DFT results

[SCAN+rVV10] BiTeO3I (P2_1/c), Pb_Bi, 1 in 4: total magnetic moment per cell = 1 μ_B, maximum local spin moment = 0.250 μ_B
[r2SCAN+rVV10] In5Ga3P4As4 (Cm), Ru substituting for Ga (site 2 of 3), 1 in 6 (remark: doubtful): total magnetic moment per cell = 1 μ_B, maximum local spin moment = 0.520 μ_B
[DFT-PBEsol] Ba3Y4O9 (R3), Au_Y (site 4 of 4), 6.25% Au: total magnetic moment per cell = 2 μ_B, maximum local spin moment = 0.822 μ_B
[DFT-PBEsol] Cs2AcLaS4 (P2/m), neutral Va_Ac, 32-atom cell: total magnetic moment per cell = 2.999 μ_B, maximum local spin moment = 0.228 μ_B
[DFT-r2SCAN] RbC (Pnma), neutral Va_C (5-fold site), 32-atom cell: total magnetic moment per cell = 2 μ_B
[TM] Na2MnNiO4 (P2/m), neutral Mn vacancy, 32-atom cell: total magnetic moment per cell = 13 μ_B, maximum local spin moment = 2.736 μ_B
[MS-PBEl] SrSi2-type barium disilicide, Bi_Si, 1 in 32 (remark: doubtful: the moment doesn't fit the electron count, so bands are partly filled on this k-mesh): total magnetic moment per cell = 0.750 μ_B, maximum local spin moment = 0.035 μ_B
[optB88-vdW] Ba2BiTaO6 (R-3), Ni substituting for Bi, 1 in 4 (remark: doubtful: the moment doesn't fit the electron count, so bands are partly filled on this k-mesh): total magnetic moment per cell = 2.246 μ_B, maximum local spin moment = 1.601 μ_B
[PBEsol+SOC] InFeB2O6 (R-3), Al_In, 1 in 4 (remark: not the ground state): total magnetic moment per cell = 19.97 μ_B, maximum local spin moment = 4.050 μ_B, maximum on-site orbital magnetic moment (absolute value) = 0.020 μ_B
[HLE16] Y3TaO7 (Cmcm), Hf_Ta, 1 in 4 (remark: doubtful: the moment doesn't fit the electron count, so bands are partly filled on this k-mesh): total magnetic moment per cell = 0.707 μ_B, maximum local spin moment = 0.161 μ_B
[DFT (LDA)] Cd3HgZn4Te8 (R3m), Ga_Zn (site 2 of 4), 1 in 12 (remark: doubtful): total magnetic moment per cell = 0.300 μ_B, maximum local spin moment = 0.075 μ_B
[DFT (LDA)] Ba2AlBiO6 (Fm-3m), Ir substituting for Bi, site fraction 1/4 (remark: doubtful: the moment doesn't fit the electron count, so bands are partly filled on this k-mesh): total magnetic moment per cell = 2.518 μ_B, maximum local spin moment = 1.156 μ_B
[DFT-r2SCAN] Cs2Se2O5 (P1), Sb_Se (6-fold site), 1 in 6: total magnetic moment per cell = 1 μ_B, maximum local spin moment = 0.295 μ_B
[DFT-PBEsol] wurtzite MgSe (P63mc), Rh substituting for Mg, 1 in 24: total magnetic moment per cell = 3 μ_B, maximum local spin moment = 1.603 μ_B
[DFT-r2SCAN] LiBr (lithium bromide) (F-43m), S_Br, 1 in 27: total magnetic moment per cell = 1 μ_B, maximum local spin moment = 0.614 μ_B
[TASK] post-perovskite MgGeO3 (Cmcm), Mo substituting for Mg, 1 in 6: total magnetic moment per cell = 2.042 μ_B, maximum local spin moment = 1.882 μ_B
[r2SCAN-L] Be2H4BNO3F2 (R3), Sn_B, 1 in 4: total magnetic moment per cell = 1 μ_B, maximum local spin moment = 0.417 μ_B
[BEEF-vdW] InGaAl4P6 (P3m1), neutral Va_Al (site 4 of 4), 48-atom cell (remark: doubtful: the moment doesn't fit the electron count, so bands are partly filled on this k-mesh): total magnetic moment per cell = 1.224 μ_B, maximum local spin moment = 0.267 μ_B
[mBJ] CaO (quicklime), Au_Ca, 1 in 16: total magnetic moment per cell = 1 μ_B, maximum local spin moment = 0.417 μ_B
[DFT-PBEsol] ZrRhPdNi (Pmmm), Fe_Rh, 1 in 8 (remark: doubtful): total magnetic moment per cell = 4.542 μ_B
[vdW-DF2] Mn3Al9Si (P6_3/mmc), Cd_Al (13-fold site), 1 in 18 (remark: doubtful: the moment doesn't fit the electron count, so bands are partly filled on this k-mesh): total magnetic moment per cell = 5.412 μ_B, maximum local spin moment = 1.275 μ_B
[vdW-DF-cx] Na3Sr3La3O2F16 (P1), middle pair: total magnetic moment per cell = 2 μ_B, maximum local spin moment = 0.863 μ_B
[vdW-DF2] CrSCl (Pmmn), neutral Cu interstitial, 24-atom cell: total magnetic moment per cell = 25 μ_B, maximum local spin moment = 3.016 μ_B
[MS0] bismuth platinate pyrochlore, Cr_Pt, 1 in 8 (remark: doubtful: the moment doesn't fit the electron count, so bands are partly filled on this k-mesh): total magnetic moment per cell = 2.219 μ_B, maximum local spin moment = 2.616 μ_B